Compound & Symmetry & Case & Theory & Remark & Formation energy relative to that of off-center C on Al's site, at the 2d Al site [eV] \\
\hline
Al$_3$Pt$_2$ & P-3m1, #164 & C at a vacancy of Pt near Pt on Al's site, replacing one 2d Al atom & RPBE & not checked against measurements & -0.53 \\
Al$_3$Ni$_2$ & P-3m1, #164 & C at a vacancy of Ni near Ni on Al's site, replacing one 2d Al atom & DFT-PBEsol & not checked against measurements & -0.18 \\